At the PBE0-D3(BJ)//ωB97X-D3(BJ) level, the gas-phase dissociation AsHMe → AsMe + H (remark: not checked against measurements) shows a bond dissociation energy (BDE) at 0 K of 2.82 eV.

According to G0W0 from r2SCAN + r2SCAN relaxation energies, P at an interstitial site (P_i) in monoclinic scandium aluminum nitride (ScAl7N8) (Cm) (chemically ordered alloy) (remark: a lower state may be missing; the guest may have taken a host atom's site; a charge may not be stable; the host's gap may be too narrow; not converged with the cell's size; not checked against measurements) has a (-1/-3) defect level above the top of the valence band of 5.37 eV.

At the optB88-vdW//r2SCAN+rVV10 level, the reaction Ru(tmm)(CO)3 → Ru(tmm)(CO)2* + CO* (Ru(tmm)(CO)3 = tricarbonyl(trimethylenemethane)ruthenium) at a full inhibitor layer of 3-hexyne (bound by hexyne → C6H9* + ½ H2; 3.2 per nm²), less one molecule per cell, on clean (0001) facet of Ru (surface cell area 1.57 nm²) (remark: not checked against measurements; the inhibitors move aside, over an unknown barrier; the top may be a constrained point on the way into the layer) shows a TS energy relative to separated reactants of 0.94 eV and a ΔETS = ETS(with inhibitor) − ETS(without inhibitor), best site on each surface of 4.09 eV.

At the LAK + Boltzmann transport with a constant relaxation time level, BaPt2 (Fd-3m) (r2SCAN structure) (remark: the same calculation in r2SCAN missed its lab check on Hall coefficients for a constant mean free path; the mean Hall coefficient's sign depends on the scattering that is assumed) shows an ordinary RH at 295 K (low-field limit, negative if electron-like) of 3.55 ×10⁻¹⁰ m³/C.

According to r2SCAN+rVV10, the RP-type layered perovskite Sr3Ti2O7 ((001) film at +3% biaxial strain, space group Cmc21, the ideal Ruddlesden-Popper cell's axes a ≤ b) (remark: not checked against measurements) has a mean Ti polar displacement ⟨ua⟩ of 0.110 Å, a mean polar off-centring of titanium along the b axis of 0.110 Å and an average polar displacement of Ti along c of 0.000 Å.

According to optB88-vdW//rev-vdW-DF2, CH3OH* → CH3O* + H* on Mo(110) precovered with 10.7 F/nm² (supercell area of 1.12 nm²) (remark: not checked against measurements; the layer rearranges into a lower form than its reference; the layer has a lower arrangement that the search missed) has a reaction energy with each species adsorbed separately of -1.23 eV.

At the PBEsol on HSE06 geometries level, the N vacancy neighboring P at the Si position (V_N–P_Si) in beta-trisilicon tetranitride (charge -3, spin 1/2, on the N site with 3 Si at a mean 1.74 Å, about Cs symmetry, nucleus: Si with 4 N at 1.62 to 1.77 Å, 3.41 Å from the atom with the most spin) (remark: its atoms moved far from the named sites) shows a local spin population from Voronoi analysis of 0.002 electrons.

At the PBEsol level, polar orthorhombic (Pca21) Hf0.5Zr0.5O2 with In on 12.5% of the cation sites and compensating vacancies on 3.12% of the O sites (no applied stress, one SQS realization with cell contents Hf14Zr14In4O62) shows a mean static relative permittivity at constant strain of 27.4, a static dielectric constant along the long a axis at fixed strain of 20.9, an εb at fixed strain (static) of 26.8 and an ε33^S (static, polar axis c) of 34.5.